Calculations on tin-site palladium in kesterite-type copper zinc tin selenide (1/4 substitution) with OFR2 (remark: doubtful: it includes the strain energy of another functional's geometry) yield a substitution energy of 1.16 eV.

With r2SCAN, we obtain for TaW4N5 [P-6m2] a density of states within about 0.4 eV of the Fermi energy of 0.435 states/eV per atom.

With N12, we obtain for BiSbSe3 [Cm] a hole effective mass m$_{h}$* harmonically averaged over directions of 0.659 m_0.

Calculations on the (110) surface of MgRuCoSi [F-43m] (12.3 Å film) with vdW-DF-cx (remark: doubtful) yield a workfunction of 4.09 eV.